{"compound": "substitutional N on an O site near the amorphous HfO2/amorphous InGaZn4O7 interface", "system": "z = 1.9 Å into a-InGaZn4O7 (z = 0 at interface 2), bonding neighbors: 1 Ga, 1 In, 2 Zn", "method": "TASK", "remark": "one site in one model; a metastable level in HSE06; the glass itself may hold the carrier; includes a wider rearrangement of the stack; not converged with the cell's size; the same calculation in HSE06 missed its lab check", "transition level above valence band of amorphous InGaZn4O7 (+3/+2) [eV]": 1.83, "transition level above valence band of amorphous InGaZn4O7 (+2/+1) [eV]": 0.59, "transition level above valence band of amorphous InGaZn4O7 (0/-1) [eV]": 0.71}
{"compound": "interstitial F near the a-Al2O3/a-InGaZn4O7 interface", "system": "charge-dependent bonding (+1: 1 Al + 1 Zn, -1: 2 Al), 0.1 Å within a-Al2O3 from interface 1", "method": "hybrid DFT (HSE06)", "remark": "one site in one model; the glass itself may hold the carrier; includes a wider rearrangement of the stack; involves a charge at which the stack's own anions bond to each other; the defect moves or rebonds away from this site; not converged with the cell's size; this method missed its lab check", "transition level above valence band of amorphous InGaZn4O7 (+1/-1) [eV]": 0.77, "transition level below conduction band of amorphous InGaZn4O7 (+1/-1) [eV]": 1.70, "transition level above valence band of amorphous Al2O3 (+1/-1) [eV]": 0.63, "transition level below conduction band of amorphous Al2O3 (+1/-1) [eV]": 4.81}